We ran SevenNet-0+D3(BJ) (machine-learned potential) on Rb2LiRhBr6 [P-3m1, no. 164] and found that its formation energy is -1.46 eV/atom.

When NaBaSb [F-43m, no. 216] is calculated with vdW-DF-C09, the formation energy is -0.84 eV/atom.

We ran PBEsol on Ti2TaW3 [Cmmm, no. 65] and found that its formation energy is 0.02 eV/atom.

When CsNaHgTe2 [I-4m2, no. 119] is calculated with r2SCAN, the formation energy is -0.88 eV/atom.

When CsCu2Cl2I [P21/m] is calculated with PBEsol, the formation energy is -0.96 eV/atom.

When Ag4SiGeSe5S [Cm] is calculated with AM05 (remark: doubtful: it includes the strain energy of another functional's geometry), the formation energy is -0.17 eV/atom.

When ScBiO4 [C2/c, no. 15] is calculated with HSE06, the formation energy is -1.92 eV/atom.

When TaWMoP3 [R3, no. 146] is calculated with MS-PBEl (remark: doubtful: it includes the strain energy of another functional's geometry), the formation energy is -0.59 eV/atom.